Calculations on an atomically thin sheet of hafnium zirconium sulfide Hf₂ZrS₆ [C2/m] (2-layer-thick film) with PBE+D3(BJ) yield an electron affinity of 5.27 eV. Calculations on the (001) surface of MgZn [C2/m] (18.4 Å film) with PET-MAD-S 1.6 (machine-learned potential) yield a surface energy of 0.88 J/m2.